Computed values

crystal & case & theory & remark & log10 of the reaction probability per surface collision at 250 °C \\
\hline
bare TiN(100) surface & reaction [C4H10O3P]* + Ru(PhEt)(Et-chd) → [C4H10O3P]Ru(PhEt)* + Et-chd (Ru(PhEt)(Et-chd) = (1-ethyl-1,4-cyclohexadiene)(ethylbenzene)ruthenium) at a full inhibitor layer of butylphosphonic acid (bound by BuPO3H2 → PC4H10O3* + ½ H2; 5.6 per nm²), less one molecule per cell,, surface cell area 1.78 nm², p = 10 Pa & transition-state theory on r2SCAN+rVV10 & not checked against measurements; from a constrained structure, not a true saddle; with estimated vibrations & -56.2 \\
clean Mo(110) & reaction MoOF4 → MoOF3* + F*, surface cell area 1.12 nm², p = 10 Pa & transition-state theory on r2SCAN+rVV10 & this method missed its lab check on sticking probabilities; an upper limit; no saddle was found & 0.0 \\
clean W(110) & reaction Mo(C6H6)2 → C12H11Mo* + H* (by C-H scission), surface cell area 1.13 nm², p = 10 Pa & transition-state theory on rev-vdW-DF2//r2SCAN+rVV10 & this method missed its lab check on sticking probabilities; a structure isn't fully relaxed; crowded by its periodic images & 0.0 \\